{"formula": "VW4Ge2Si8", "sg": "Fmm2", "case": "neutral V-on-Ge antisite, 45-atom cell", "xc": "HSE06", "density of states within about 0.4 eV of the Fermi level [states/eV per atom]": 0.180}
{"formula": "SbTe", "sg": "P-3m1", "case": "Be atom occupying a Sb lattice site (site 2 of 3), 1/18 substitution", "xc": "rev-vdW-DF2", "substitution energy [eV]": 0.5}
{"formula": "RuSbAs", "sg": "P21/c", "xc": "HSE06", "theoretical smallest direct gap [eV]": 1.111}
{"formula": "InGa2Al3P6", "sg": "P-4m2", "case": "neutral Ga interstitial, 24-atom cell, from the pure elements", "xc": "PET-OMat-S (machine-learned potential)", "defect formation energy [eV]": 2.9}
{"formula": "Sc3GaCN", "sg": "P-3m1", "xc": "r2SCAN+SOC", "density of states within about 0.4 eV of the Fermi level [states/eV per atom]": 0.543}
{"formula": "Ti2AlC MAX phase", "case": "Au atom occupying a Ti lattice site, 1/16 substitution", "xc": "LDA", "density of states within about 0.4 eV of the Fermi level [states/eV per atom]": 0.498}
{"formula": "Ti2NbIn", "sg": "Cmcm", "xc": "HSE06", "remark": "doubtful: it includes the strain energy of another functional's geometry", "energy of formation [eV/atom]": -0.2}
{"formula": "LuMoO4Cl", "sg": "P-1", "case": "(010) surface, 11.9 Å film", "xc": "r2SCAN+SOC", "ionization energy [eV]": 8.3}
{"formula": "TaAlCo2Cu2", "sg": "Imm2", "xc": "SCAN", "density of states within about 0.4 eV of the Fermi level [states/eV per atom]": 0.645}
{"formula": "Ba2Mg6Sn3", "sg": "P-62m", "xc": "PBEsol", "density of states within about 0.4 eV of the Fermi level [states/eV per atom]": 0.391, "shear modulus (Hill average) [GPa]": 25.65, "Young's modulus (Hill average) [GPa]": 62.33, "elastic constant C11 [GPa]": 70.06, "elastic constant C12 [GPa]": 24.26, "elastic constant C13 [GPa]": 15.58}
{"formula": "MoGaO3", "sg": "C2/c", "case": "(110) surface, 13.4 Å film", "xc": "HSE06", "remark": "not the ground state", "electron affinity [eV]": 3.3}
{"formula": "CsRbPtC2", "sg": "P3m1", "case": "(11-20) facet, 8.2 Å thick", "xc": "HLE17", "ionization energy [eV]": 3.0}
{"formula": "MgNiP", "sg": "P63/mmc", "case": "B atom occupying a P lattice site, 1/8 substitution", "xc": "HSE06", "remark": "doubtful", "substitution energy [eV]": 2.1}
{"formula": "Ca6AgGa5", "sg": "Cmmm", "case": "neutral Ca vacancy (next to 2 Ag and 6 Ga), 36-atom cell", "xc": "PBEsol", "density of states within about 0.4 eV of the Fermi level [states/eV per atom]": 0.520}
{"formula": "Na2ThP2", "sg": "P-3m1", "case": "(10-11) facet, 10.1 Å thick", "xc": "r2SCAN-L", "ionization energy [eV]": 3.5}
{"formula": "Ga7P3As4", "sg": "Imm2", "case": "neutral As monovacancy (site 4 of 4), 28-atom cell, μ_i = μ_i(pure element)", "xc": "r2SCAN+SOC", "remark": "doubtful: it includes the strain energy of another functional's geometry", "defect formation energy [eV]": 3.5}